DFT results

At the HSE06 level, Rb4K6Tl5Cl15 (Immm, no. 71) shows a calculated least direct gap of 4.91 eV and a calculated band gap with spin-orbit coupling of 4.41 eV.

At the r²SCAN level, ZCTC (P-1, no. 2) shows a formation energy of 0.06 eV per atom.